First-principles data

Crystal & Space group & Case & Method & Electronic DOS in a window of about ±0.4 eV centered on the Fermi energy [states/eV per atom] \\
\hline
Al6Cu2CoRu & #156 & neutral aluminum antisite on the ruthenium site, 40-atom cell & HSE & 0.203 \\
Ti6NO & P-31c & - & HSE & 0.348 \\